Computed values

At the PBEsol level, the (010) surface of In4N3Cl3 (Cm) (7.6 Å film) shows a mean nearest-neighbour distance of 2.206 angstrom, a distance between the top and bottom atomic planes of the slab of 9.204 angstrom and a shortest nearest-neighbor distance of 2.053 angstrom. In the lab, bulk As4S3Se3 (amorphous) shows an optical gap of 2.0 eV. At the HSE06@PBE level, a sheet of As4S3Se3 (Cm) (1 layer) shows a calculated energy band gap of 1.45 eV. At the PET-MAD-S 1.6 (machine-learned potential) level, orthorhombic Nb4TaC3N2 (Amm2) shows a K0 of 248 GPa. According to r²SCAN, a (11-20) slab of trigonal GaAlAs2 (P3m1) (16.0 Å film) has a surface energy σ of 0.71 J m-2. According to r²SCAN, a (100) slab of tetragonal PtCuAl4 (I422) (6.1 Å film) has a work function Φ of 4.45 eV. At the PBEsol level, a neutral Nb vacancy defect in monoclinic YNbO4 (P2/c) (24-atom cell, from the pure elements) shows an energy of formation of 17.20 eV. At the r²SCAN level, a (100) slab of matlockite-type BaFCl (P4/nmm) (8.7 Å film) shows a valence band maximum below the vacuum level of 6.60 eV. At the PBE level, a neutral interstitial O atom in trigonal InAl3N4 (P3m1) (32-atom cell) shows a calculated widest gap in the density of states around EF of 1.417 eV and a calculated highest occupied to lowest unoccupied eigenvalue gap of 1.417 eV. According to WC, a neutral O vacancy defect (next to 1 Ga and 3 In) in rhombohedral InGaZnO4 (R3m) (28-atom cell, from the pure elements) (remark: doubtful: it includes the strain energy of another functional's geometry) has an energy of formation of 4.39 eV. According to PBE, a (10-10) slab of trigonal Cd3Zn3TeS2Se3 (P31m) (6.3 Å film) has a valence band maximum below the vacuum level of 5.78 eV. According to PBE+D3(BJ), a sheet of WMoSe4 (Pm) (4 layers) (remark: doubtful) has a CBM depth below vacuum of 4.02 eV. According to PBEsol, the (001) surface of SnS2 (Fd-3m) (10.4 Å film) has a surface energy σ of 0.39 J m-2.